Simulation summary

Q: What does r2SCAN on HSE06 geometries give for a complex of substitutional Pt and an O interstitial in diamond cubic Si in Fd-3m (charge -1, spin 1/2, about Cs symmetry, nucleus: Si with 4 Si at 2.36 to 2.37 Å, 5.92 Å from the atom with the most spin, mean of 2 alike) (remark: sensitive to the k-mesh)?
A: The net spin on the atom (in its Voronoi cell) is 0.035 electrons.